Computed values

O-site H (H_O) in an amorphous InGaZnO4 model cooled at 270 K/ps, H bound to a pair of Zn atoms at distances of 1.55 and 1.88 Å, q = -1, no O closer to H than the one at 2.43 Å by r2SCAN meta-GGA (remark: a learned potential made the glass; this method's wavenumbers just missed their lab check) => highest harmonic wavenumber of H 1852 cm-1, Bader charge of H -0.40 e
H interstitial in amorphous In-Ga-Zn-O (In:Ga:Zn = 1:1:4), H bound to a pair of Zn atoms at distances of 1.64 and 1.67 Å, q = -1, no O closer to H than the one at 2.63 Å by r2SCAN meta-GGA (remark: a learned potential made the glass; this method's wavenumbers just missed their lab check) => highest harmonic wavenumber of H 1659 cm-1, Bader charge of H -0.42 e
H interstitial in amorphous In-Ga-Zn-O (In:Ga:Zn = 3:2:1), H attached to Ga at a distance of 1.59 Å, q = -1, no O closer to H than the one at 2.65 Å by r2SCAN meta-GGA (remark: a learned potential made the glass; this method's wavenumbers just missed their lab check) => highest harmonic wavenumber of H 1754 cm-1, Bader charge of H -0.43 e
H_O in a-InZnO (In:Zn = 2:1), H bound to a pair of In atoms at distances of 1.95 and 2.05 Å, q = -1, no O closer to H than the one at 2.38 Å by r2SCAN meta-GGA (remark: a learned potential made the glass; this method's wavenumbers just missed their lab check) => highest harmonic wavenumber of H 1241 cm-1, Bader charge of H -0.48 e
an O vacancy holding one H in amorphous In-Ga-Zn oxide (In:Ga:Zn = 1:4:1), charge +1, with H bonded to Zn at 1.72 Å, In at 1.90 Å, and 2.67 Å from the nearest O by r2SCAN meta-GGA (remark: a learned potential made the glass; this method's wavenumbers just missed their lab check) => highest harmonic wavenumber of H 1424 cm-1, Bader charge of H -0.44 e
substitutional hydrogen on an oxygen site, H_O, in amorphous indium gallium zinc oxide (In:Ga:Zn = 4:1:1), H bound to a pair of In atoms at distances of 1.82 and 1.82 Å, q = -1, no O closer to H than the one at 2.45 Å by r2SCAN meta-GGA (remark: a learned potential made the glass; this method's wavenumbers just missed their lab check) => highest harmonic wavenumber of H 1799 cm-1, Bader charge of H -0.42 e
H interstitial in amorphous In-Zn-O (In:Zn = 1:1), H attached to both Zn (1.73 Å) and In (1.92 Å), 2.78 Å from the closest O, charge state q = -1 by r2SCAN meta-GGA (remark: a learned potential made the glass; this method's wavenumbers just missed their lab check) => highest harmonic wavenumber of H 1422 cm-1, Bader charge of H -0.45 e
H interstitial in amorphous In-Ga-Zn-O (In:Ga:Zn = 3:1:2), H bound to a pair of Zn atoms at distances of 1.65 and 1.72 Å, q = -1, no O closer to H than the one at 2.67 Å by r2SCAN meta-GGA (remark: a learned potential made the glass; this method's wavenumbers just missed their lab check) => highest harmonic wavenumber of H 1585 cm-1, Bader charge of H -0.43 e